* CaMg₃Zn(010) surface (P2₁/m), 4.3 Å film: HSE06 hybrid DFT work function 3.14 eV
* AlLaMgY, slab cut parallel to the (110) plane, about 8 Å thick, with Ce for the outermost La: MVS total magnetic moment per atom 0.37 μ_B/atom
* FeSi-type RuSi, nickel dopant on a silicon site, 1 in 16: r2SCAN meta-GGA substitution energy E_sub 2.22 eV
* PtZn₃(100) surface (Pmmn), 4.4 Å film: HSE06 hybrid DFT DOS near E_F (about ±0.2 eV) 0.297 states/eV per atom
* CaMgP₂Se₆ (R3), ultrathin sheet, 3 layers: r²SCAN+rVV10 cleavage energy E_cl 0.25 J/m2
* BiIn(101) surface (P4/nmm), 3.5 Å film: HSE06 hybrid DFT (remark: doubtful) work function 4.27 eV
* CuSb₃Ti₅ (P6₃/mcm), niobium dopant on a titanium site (8-fold site), 1 in 20: HSE12 DOS near E_F (about ±0.4 eV) 0.394 states/eV per atom
* Al₂HgSe₂Te₂ (P1): PET-OMAD-S (machine-learned potential) Debye characteristic temperature from elastic data 194.2 K
* Ir₃Mn (P6̄m2), copper dopant on a manganese site, 1 in 9: SevenNet-0 (machine-learned potential) substitution energy E_sub 1.12 eV
* AuBr₃Cs₄ (Cmmm), neutral bromine monovacancy (site 2 of 2), 32-atom cell, from the pure elements: DFT (PBEsol) formation energy 4.00 eV
* Mo₅Ta₃(100) surface (I4mm), 9.0 Å film: DFT (PBEsol) work function 4.62 eV
* AlBa₂Pd₆Sb(112̄0) surface (R3̄m), 10.3 Å film: r2SCAN meta-GGA (remark: doubtful: the cell's symmetry or starting geometry may have kept it from a lower structure) slab thickness between the outermost nuclei 9.219 Å